Calculated properties

Task: estimate the RPBE result for Rh self-diffusion along the coincidence interface of Rh(111) with bcc Ta(110) (matched at 6:5 surface cells, rotated by 19.5°, Ta strained by -0.4% and -2.4%) (remark: the same calculation in r2SCAN missed its lab check; an idealized interface; metastable, as the host can rebuild around the defect; the defect probably lies lower away from the interface).
Answer: formation energy of the Rh self-interstitial 3.50 eV